Computed values

otherwise H-covered Si(001)-2×1 with unrebonded SB steps, reaction SiH2(g) → SiH2* (addition to dangling bonds; the Si atom bridges the two sites) at two neighbouring atoms of a step's edge (bare Si and bare Si), 4.73 nm² cell | r2SCAN+rVV10 | length of the new Si-Si bond in the product (shorter of two): 2.41 Å | length of the new Si-Si bond in the product (longer of two): 2.41 Å